First-principles data

At the an estimate of the light of Eu²⁺ (r2SCAN+U ΔSCF and a learned potential's force constants for a structure that it relaxed and DFT didn't) level, cubic NaBa4B3N6 [Im-3m] shows an estimated Stokes shift of Eu²⁺ of 0.42 eV and an estimated width of Eu²⁺'s emission band at 300 K of 267 meV. At the PBE level, CeZrRe4 [P-3m1] shows a density of 14.74 g/cm³, an energy above competing phases of 6 meV/atom, a cohesive energy of 7.20 eV/atom and a states at Fermi level of 1.06 per eV per atom. According to r2SCAN, orthorhombic lutetium magnesium hafnium nitride LuMgHfN3 [Imm2] has a volume of 12 Å³/atom. At the PBEsol level, Ru: the Ru(0001) surface with 3 N and 3 H added, and 1 Ru removed, structure 9bd6d5 shows an energy from the start of -1.38 eV.